We ran vdW-DF2 on DMAC (AlMe2Cl) on bare W(110) (coverage 0.88 per nm², reacted: split into AlC2H6 (on W) and Cl (on W), 1 Al-Cl bond opened) (remark: the same calculation in r2SCAN+rVV10 missed its lab check; counts from the monomer, though the vapour can be largely dimers; other products may be lower) and found that its reactive adsorption energy from the gas (negative if exothermic) is -1.29 eV.

We ran ωB97M-V//r2SCAN+rVV10 on RuO4 on clean Si(100)-p(2×2) with buckled dimers (coverage 0.85 per nm², reacted: 4 of its O on 1 Si, inserted into a surface bond, and in the surface 1 Si-Si bond opened) (remark: the same calculation in r2SCAN+rVV10 missed its lab check) and found that its reactive adsorption energy from the gas (negative if exothermic) is -10.38 eV.

We ran r2SCAN+rVV10 on AsH3 on clean Ge(100)-p(2×2) with buckled dimers (coverage 0.78 per nm², reacted: split into AsH2 (on Ge) and H (on Ge), 1 As-H bond opened) (remark: this method missed its lab check; other products may be lower) and found that its reactive adsorption energy from the gas (negative if exothermic) is -1.56 eV.

When SiH2I2 on bare CoSi2(111) terminated by a Si-Co-Si trilayer (coverage 0.91 per nm², reacted: split into SiH2 (on Co and Si) and 2 × I (on Co and Si), 2 I-Si bonds opened) is calculated with vdW-DF2 (remark: not checked against measurements; other products may be lower), the reactive adsorption energy from the gas (negative if exothermic) is -1.00 eV.